DFT results

At the DFT (r2SCAN) level, orthorhombic InPtSr (Pnma) shows a lattice constant a of 7.608 Å, a lattice constant b of 4.558 Å, a lattice constant c of 8.481 Å, a density of 8.978 g/cm³ and a mean distance to the nearest neighbour of 2.945 Å. At the MACE-MPA-0 (machine-learned potential) level, orthorhombic Cr₃Mo (Cmcm) shows a formation energy of 0.07 eV/atom. According to PET-MAD-S 1.6 (machine-learned potential), BaBi2S4 (Cmcm) (remark: without LO-TO splitting) has a highest zone-center phonon frequency of 295 cm-1. According to DFT (r2SCAN), rhombohedral CrCuTe₂ (R3̄m) has a formation energy of -0.17 eV/atom.